Computed values

Au6Zn12Sn (space group R-3m); r2SCAN meta-GGA; colour CIELAB (L*): 91; colour CIELAB (a*): -1; colour CIELAB (b*): 0.00; colour CIELAB (C*): 1
TiCu2Au2 (space group C2/m); r2SCAN meta-GGA; colour CIELAB (L*): 77; colour CIELAB (a*): 1; colour CIELAB (b*): 1; colour CIELAB (C*): 1
BaAg4Al (space group P-6m2); r2SCAN meta-GGA; colour CIELAB (L*): 88; colour CIELAB (a*): -4; colour CIELAB (b*): 24; colour CIELAB (C*): 24
Zr4NiPt (space group I422); r2SCAN meta-GGA; colour CIELAB (L*): 82; colour CIELAB (a*): 0.00; colour CIELAB (b*): 4; colour CIELAB (C*): 4
InAlSe2 (space group I4/mcm); r²SCAN+rVV10; colour CIELAB (L*): 60; colour CIELAB (a*): -1; colour CIELAB (b*): -3; colour CIELAB (C*): 3
MgPt4ZnGa2 (space group R-3m); r2SCAN meta-GGA; colour CIELAB (L*): 76; colour CIELAB (a*): 7; colour CIELAB (b*): 14; colour CIELAB (C*): 16
Ba5Zn3 (space group P4/mmm); r²SCAN+rVV10; colour CIELAB (L*): 79; colour CIELAB (a*): -3; colour CIELAB (b*): 1; colour CIELAB (C*): 3
In2TiTa2Se6 (space group C2/m); r²SCAN+rVV10; colour CIELAB (L*): 68; colour CIELAB (a*): 2; colour CIELAB (b*): 9; colour CIELAB (C*): 9